crystal	space group	theory	V/N [Å³/atom]
Ga2PdTa3C	Fd-3m	r2SCAN	14.4
In2Ni3Ge	P6/mmm	r2SCAN	16.1